{"compound": "CrFeGe", "space_group": "P-3m1", "method": "r2SCAN", "distance between the nearest iron and germanium atoms [Å]": 2.41, "nearest-neighbour spacing d(Cr–Cr) [Å]": 2.58}
{"compound": "La3Cu4Ge4", "space_group": "Immm", "method": "r2SCAN", "distance between the nearest copper and germanium atoms [Å]": 2.39, "distance between the nearest lanthanum and copper atoms [Å]": 3.17}
{"compound": "Sr2ScWO6", "space_group": "P-1", "method": "r2SCAN+U", "distance between the nearest tungsten and oxygen atoms [Å]": 1.91, "distance between the nearest scandium and oxygen atoms [Å]": 2.08, "distance between the nearest strontium and oxygen atoms [Å]": 2.55}
{"compound": "TiPt4Zn2Ga", "space_group": "P4/mmm", "method": "r2SCAN", "distance between the nearest platinum and gallium atoms [Å]": 2.67, "distance between the nearest platinum and zinc atoms [Å]": 2.67, "distance between the nearest titanium and platinum atoms [Å]": 2.69}
{"compound": "La2AsS", "space_group": "P4/mmm", "method": "r2SCAN+rVV10", "distance between the nearest lanthanum and arsenic atoms [Å]": 3.01, "distance between the nearest lanthanum and sulfur atoms [Å]": 3.01}
{"compound": "SrAlSi2", "space_group": "P-3m1", "method": "r2SCAN", "distance between the nearest aluminum and silicon atoms [Å]": 2.49, "nearest-neighbour spacing d(Si–Si) [Å]": 2.49, "distance between the nearest strontium and silicon atoms [Å]": 3.15}
{"compound": "NdPtSn", "space_group": "P-62m", "method": "r2SCAN", "distance between the nearest platinum and tin atoms [Å]": 2.82, "distance between the nearest neodymium and platinum atoms [Å]": 3.09}
{"compound": "Y6FeBi2", "space_group": "P-62m", "method": "r2SCAN+rVV10", "distance between the nearest yttrium and iron atoms [Å]": 2.88, "distance between the nearest yttrium and bismuth atoms [Å]": 3.26}
{"compound": "CsTlY2S4", "space_group": "P-6m2", "method": "r2SCAN+rVV10", "distance between the nearest yttrium and sulfur atoms [Å]": 2.75, "distance between the nearest thallium and sulfur atoms [Å]": 3.22, "distance between the nearest cesium and sulfur atoms [Å]": 3.44}
{"compound": "Pb3Si2O7", "space_group": "R-3c", "method": "r2SCAN", "distance between the nearest silicon and oxygen atoms [Å]": 1.61, "distance between the nearest lead and oxygen atoms [Å]": 2.20}
{"compound": "Ba3Zn4Ga4", "space_group": "Immm", "method": "r2SCAN", "nearest-neighbour spacing d(Ga–Ga) [Å]": 2.58, "distance between the nearest zinc and gallium atoms [Å]": 2.63, "distance between the nearest barium and zinc atoms [Å]": 3.44}
{"compound": "Na2Lu(CO3)(PO4)", "space_group": "P21/m", "method": "r2SCAN", "distance between the nearest carbon and oxygen atoms [Å]": 1.25, "distance between the nearest phosphorus and oxygen atoms [Å]": 1.53, "distance between the nearest lutetium and oxygen atoms [Å]": 2.19, "distance between the nearest sodium and oxygen atoms [Å]": 2.24}
{"compound": "ScCoIn5", "space_group": "P4/mmm", "method": "r2SCAN", "distance between the nearest cobalt and indium atoms [Å]": 2.67, "nearest-neighbour spacing d(In–In) [Å]": 2.89, "distance between the nearest scandium and indium atoms [Å]": 3.14}
{"compound": "BiAmO2Cl2", "space_group": "P4mm", "method": "r2SCAN", "distance between the nearest bismuth and oxygen atoms [Å]": 2.29, "distance between the nearest americium and oxygen atoms [Å]": 2.37, "distance between the nearest americium and chlorine atoms [Å]": 3.01}
{"compound": "RbBi4S6", "space_group": "Cmcm", "method": "r2SCAN+rVV10", "distance between the nearest bismuth and sulfur atoms [Å]": 2.59, "distance between the nearest rubidium and sulfur atoms [Å]": 3.21}
{"compound": "C2O5F2", "space_group": "P41212", "method": "r2SCAN+rVV10", "distance between the nearest carbon and oxygen atoms [Å]": 1.18, "distance between the nearest carbon and fluorine atoms [Å]": 1.32, "nearest-neighbour spacing d(O–O) [Å]": 1.42}
{"compound": "Sr2AgZnN", "space_group": "P21/m", "method": "r2SCAN", "distance between the nearest zinc and nitrogen atoms [Å]": 1.92, "distance between the nearest strontium and nitrogen atoms [Å]": 2.54, "distance between the nearest silver and zinc atoms [Å]": 2.56}
{"compound": "Sc2Ru3Ga5", "space_group": "C2/c", "method": "r2SCAN", "distance between the nearest ruthenium and gallium atoms [Å]": 2.44, "distance between the nearest scandium and ruthenium atoms [Å]": 2.73}
{"compound": "Cr2S3 (chromium(III) sulfide)", "space_group": "R-3m", "method": "r2SCAN+rVV10", "distance between the nearest chromium and sulfur atoms [Å]": 2.33}
{"compound": "La2PdGa12", "space_group": "P4/nbm", "method": "r2SCAN", "nearest-neighbour spacing d(Ga–Ga) [Å]": 2.46, "distance between the nearest palladium and gallium atoms [Å]": 2.56, "distance between the nearest lanthanum and gallium atoms [Å]": 3.23}
{"compound": "Mn2FePt9", "space_group": "P4/mmm", "method": "r2SCAN", "distance between the nearest iron and platinum atoms [Å]": 2.74, "nearest-neighbour spacing d(Pt–Pt) [Å]": 2.74, "distance between the nearest manganese and platinum atoms [Å]": 2.76}
{"compound": "K6SBr2Cl2", "space_group": "C2/m", "method": "r2SCAN+rVV10", "distance between the nearest potassium and sulfur atoms [Å]": 2.97, "distance between the nearest potassium and chlorine atoms [Å]": 3.08, "distance between the nearest potassium and bromine atoms [Å]": 3.29}
{"compound": "CaMg11Ag", "space_group": "C2/m", "method": "r2SCAN", "distance between the nearest magnesium and silver atoms [Å]": 2.88, "nearest-neighbour spacing d(Mg–Mg) [Å]": 2.88, "distance between the nearest calcium and magnesium atoms [Å]": 3.61}
{"compound": "Ti6C2ON3", "space_group": "C2/m", "method": "r2SCAN", "distance between the nearest titanium and nitrogen atoms [Å]": 2.03, "distance between the nearest titanium and carbon atoms [Å]": 2.10, "distance between the nearest titanium and oxygen atoms [Å]": 2.20}